DFT results

Task: estimate the r2SCAN+rVV10 result for SnGd$_2$O$_2$I$_4$ [No. 139].
Answer: net magnetic moment 0.00 μB/atom

Q: What does r²SCAN give for NaZnP [F-43m]?
A: The formation energy is -0.36 eV/atom.

Q: What does r2SCAN+rVV10 give for ThTl$_2$Cl$_6$ [No. 148]?
A: The highest vibration at Γ, without the longitudinal shift is 305 cm⁻¹, the strongest Raman line between 120 and 400 cm⁻¹ is 122 cm⁻¹, the scattering efficiency of the strongest Raman line between 120 and 400 cm⁻¹ is 258.1 10⁻⁹ per cm and steradian, the scattering efficiency of all the Raman lines between 120 and 400 cm⁻¹, longitudinal ones aside is 419.6 10⁻⁹ per cm and steradian and the share of the strongest Raman line between 120 and 400 cm⁻¹ in the spectrum's area is 30 %.

Task: estimate the PBEsol result for YbGa [Pm-3m].
Answer: phonon-limited resistivity at 300 K 18.2 μΩ cm

Q: What does HSE06 give for Tl$_2$TeO$_3$ (thallium tellurite) [No. 143]?
A: The theoretical band gap is 3.11 eV.

Task: estimate the r2SCAN+rVV10, averaged at 300 K result for tetragonal thallium perrhenate.
Answer: mean hole mass 1.46 mₑ

Task: estimate the r2SCAN+rVV10 result for Y$_2$C$_2$I [No. 12].
Answer: net magnetic moment 0.00 μB/atom

Task: estimate the HSE06 result for KRbS [No. 62].
Answer: theoretical least direct gap 3.41 eV

Q: What does r2SCAN, of the electrons alone give for Li3BiBr3Cl3 [P31m]?
A: The refractive index is 1.798 and the birefringence is 0.026.

Q: What does the Bethe-Salpeter equation (on r2SCAN's bands, from G0W0's gap) give for P$_2$O$_3$S$_2$ [No. 5] (gap: G0W0)?
A: The theoretical photon energy of the first bright exciton (counted from G0W0's gap) is 5.85 eV.

Q: What does PBEsol with the coupling to phonons give for Ir$_3$Mg$_2$Ge [No. 65]?
A: The Sommerfeld coefficient γ is 2.87 mJ/(mol K²).

Q: What does Boltzmann equation in PET-MAD, on a structure that the potential relaxed and DFT didn't give for Li2GeWN4 [Pmn21] (temperature: 300)?
A: The mean lattice thermal conductivity at 300 K by the Boltzmann equation in a learned potential is 24.71 W/(m K), the lattice thermal conductivity in its best direction at 300 K by the Boltzmann equation in a learned potential is 42.68 W/(m K), the lattice thermal conductivity in its worst direction at 300 K by the Boltzmann equation in a learned potential is 10.4 W/(m K), the ratio of the best direction's lattice thermal conductivity to the worst's at 300 K by the Boltzmann equation in a learned potential is 4.10, the mean lattice thermal conductivity with one isotope of each element at 300 K by the Boltzmann equation in a learned potential is 26.33 W/(m K) and the mean width of the phonons, as a share of their frequency, at 300 K by the Boltzmann equation in a learned potential is 0.7 %.

Q: What does HSE06 give for perovskite barium stannate?
A: The theoretical least direct gap is 3.05 eV, the theoretical band gap with spin-orbit coupling is 2.61 eV, the density is 7.21 g/cm³ and the energy above competing phases is -27 meV/atom.
In experiments on BaSnO3 (Pm-3m), the smallest direct gap is 3.5 eV (cubic perovskite, approximate), the band gap is 3.1 eV (perovskite) and the density is 7.23 g/cm³ (cubic, calculated from lattice constant).

Task: estimate the PBEsol, harmonic result for WTi$_2$Ge$_2$ [No. 127] (element: Ge).
Answer: root-mean-square displacement of Ge along one axis at 298 K by PBEsol 0.060 Å

Q: What does r2SCAN+rVV10 give for ThNa$_2$K$_3$P$_3$ [No. 12]?
A: The net magnetic moment is 0.00 μB/atom.

Task: estimate the PBEsol, quasi-harmonic to first order result for ErInTe2 [R-3m].
Answer: mean linear thermal expansion at 300 K by PBEsol 19.8 10⁻⁶/K and mean Grüneisen parameter at 300 K by PBEsol 1.53